DFT results

[r2SCAN+rVV10] freestanding (001)-oriented monoclinic Hf0.5Zr0.5O2 (P21/c) thin film with a thickness of 4 cation layers, Hf planes alternating with Zr planes, H2O coverage: 2 per 27 Å² cell on each face (remark: not checked against measurements): surface excess stress parallel to the cell edge of length 5.11 Å (positive values indicate tension) = 0.08 N/m, surface stress f⊥ (perpendicular to the 5.11 Å cell edge, positive for tension) = 1.40 N/m, magnitude of the surface shear stress along the 5.11 Å cell edge = 0.59 N/m